DFT results

compound & space group & theory & result \\
\hline
Ce2UNpN4 & P2/m, #10 & r2SCAN & volume per atom 16 Å³ per atom \\
SrMn(AsO4)2 & C2/m, #12 & r2SCAN+U & principal EFG component Vzz at the Sr site -8.86 ×10²¹ V/m²; EFG asymmetry (Sr) 0.31; Sr quadrupolar coupling constant CQ (absolute value) 65.4 MHz; highest ν_NQR(Sr) 10.8 MHz; principal EFG component Vzz at the Mn site -3.26 ×10²¹ V/m²; EFG asymmetry (Mn) 0.24 \\
Zr2AuB2 & Cmmm, #65 & r2SCAN & DOS at the Fermi level (SOC included) 0.49 per eV per atom \\
RbZn4As3 & P4/mmm, #123 & r2SCAN & ∂Eg/∂p 28.4 meV/GPa; calculated band gap volume deformation potential -1.04 eV; calculated rate of change of the minimum vertical gap with the natural logarithm of volume -1.04 eV; bulk modulus B 36.8 GPa \\
LiTlTcCl6 & P-31c, #163 & r2SCAN+rVV10 & absolute value of the spin moment μS at the Tc site (SOC included) 2.04 Bohr magnetons \\
Ca6Si2Sb & Immm, #71 & r2SCAN & absorption cross section per unit volume of a small sphere in water from 400 to 700 nm 14 μm²/μm³; absorption cross section per unit volume of a small sphere in water from 700 to 1350 nm 4.6 μm²/μm³ \\
La2Pd3Si2 & C2/m, #12 & r2SCAN & Drude plasma frequency 3.81 eV; rms electron group velocity at EF 4.68 ×10⁵ m/s; bulk resistivity × electron mean free path 16.8 ×10⁻¹⁶ Ω m²; minimum unscreened plasma frequency 2.71 eV; largest principal value of ωp 5.27 eV; ρλ along the most favorable axis 9.09 ×10⁻¹⁶ Ω m² \\
Ca6AgIn & I4/mmm & r2SCAN & principal EFG component Vzz at the Ag site 0.60 ×10²¹ V/m²; EFG asymmetry (Ag) 0.00; principal EFG component Vzz at the In site 0.54 ×10²¹ V/m²; EFG asymmetry (In) 0.00; In quadrupolar coupling constant CQ (absolute value) 10.0 MHz; highest ν_NQR(In) 1.67 MHz \\
ScW2Tc3 & P4/mmm, #123 & r2SCAN & interband contribution to ε2 at 0.5 eV 67; interband contribution to ε2 at 0.75 eV 50; interband contribution to ε2 at 1 eV 31; interband contribution to ε2 at 1.25 eV 20; interband contribution to ε2 at 1.5 eV 23; interband contribution to ε2 at 2 eV 50 \\
Sr2GdTaO6 & P21/c, #14 & r2SCAN & mean Sr Bader volume 16.6 Å3; mean Gd Bader volume 14.1 Å3; mean Ta Bader volume 9.0 Å3; mean O Bader volume 14.5 Å3 \\
Li2Ni3AsO8 & R-3, #148 & HSE06 & calculated Eg^dir 2.60 eV \\
Ba2Ti3S8 & C2/m, #12 & r2SCAN+rVV10 shifted to the HSE06 gap & calculated absorption edge offset above Eg 0.03 eV; photon energy at which the direct absorption coefficient reaches 10 μm⁻¹ 1.99 eV; direct optical absorption coefficient α at λ = 589 nm 9.0 per μm; limiting efficiency of a 0.5-micrometre-thick solar cell based on the direct absorption spectrum 29.3 % \\
RaSbO2Cl & Cmcm, #63 & r2SCAN & shortest Sb–O distance 2.08 Å; shortest Ra–O distance 2.82 Å; shortest Ra–Cl distance 3.24 Å \\
Zr4NiGe & P4/mcc, #124 & r2SCAN & Drude plasma frequency 2.70 eV; rms electron group velocity at EF 2.53 ×10⁵ m/s; bulk resistivity × electron mean free path 19.0 ×10⁻¹⁶ Ω m²; minimum unscreened plasma frequency 2.25 eV; largest principal value of ωp 3.43 eV; ρλ along the most favorable axis 12.6 ×10⁻¹⁶ Ω m² \\
Sc2HfNi9 & P63/mmc & r2SCAN & Ni–Ni nearest-neighbor distance 2.36 Å; shortest Sc–Ni distance 2.71 Å; shortest Hf–Ni distance 2.74 Å \\
LiNbO3-type PbZnO3 & R3c, #161 & r2SCAN & E_hull 12 meV/atom; cohesive energy (E_coh) 3.78 eV per atom; density ρ 8.72 g/cc; formation energy with SOC -1.171 eV per atom \\
PmGdV2O8 & I-4m2 & r2SCAN & 300 K effective density of valence-band states NV 4.6e+20 cm^-3; energy offset ΔE to the next same-spin valence band 0.00 eV; energy separation between the spin-up and spin-down valence-band maxima 0.01 eV \\
CuAlGeTe4 & I-4 & r2SCAN+rVV10 & principal EFG component Vzz at the Te site 43.4 ×10²¹ V/m²; EFG asymmetry (Te) 0.77 \\
CePtSi & I41md, #109 & r2SCAN & average Ce Bader charge 1.64 e; average Pt Bader charge -1.75 e; average Si Bader charge 0.12 e \\
Ce5NiPb3 & P63/mcm, #193 & r2SCAN & saturation magnetization 0.26 T; DOS spin polarization at EF 88 % \\
LaCo2GeSi & I4mm, #107 & r2SCAN & magnetic moment per atom 0.0 μB/atom \\
C4H16In2N2Sb2Se7 & C2/c & r2SCAN+rVV10 & effective mass of electrons 1.10 m0 \\
CaLaIn6 & P4/mmm, #123 & r2SCAN & n(La 5d) per atom summed over filled states 2.5; lanthanum 5d band centre (filled states only, Fermi level at zero) -2.17 eV; n(La 4f) per atom summed over filled states 0.1; lanthanum 4f band centre (filled states only, Fermi level at zero) -1.19 eV; n(In 5s) per atom summed over filled states 1.2; indium 5s band centre (filled states only, Fermi level at zero) -5.14 eV \\
Li4CeNp3S8 & R-3m, #166 & r2SCAN & energy offset ΔE to the next same-spin valence band 0.00 eV; energy separation between the spin-up and spin-down valence-band maxima 0.05 eV \\
Mg5Rh2 & P63/mmc, #194 & r2SCAN & hyperbolic bandwidth 0.00 eV; interband ε2 averaged over 800–2500 nm 45 \\
La2FeRuSi4 & Amm2, #38 & r2SCAN & formation energy -0.7 eV per atom \\
Ce3CdAlS7 & P63 & HSE06 & calculated Eg 3.2 eV \\
K2Zr(IO3)6 & R-3, #148 & r2SCAN shifted to the HSE06 gap & long-wavelength refractive index 1.97; optical permittivity ε_opt 3.88; real part of the complex refractive index at 589 nm 2.02; static electronic birefringence 0.077; birefringence at 589 nm 0.081; νd 26 \\
Mn2Co4GaGe & R-3m, #166 & r2SCAN & incompressibility 203 GPa \\
YHfAu4 & P4/mmm, #123 & r2SCAN & absorption cross section per unit volume of a small sphere in water from 400 to 700 nm 14 μm²/μm³; absorption cross section per unit volume of a small sphere in water from 700 to 1350 nm 5.4 μm²/μm³ \\
PtGa2I4Br4 & C2/m, #12 & r2SCAN+rVV10 & volume per atom 35 Å³ per atom \\
CoTa3(PO4)6 & P1, #1 & r2SCAN+U & formation energy -2.6 eV per atom \\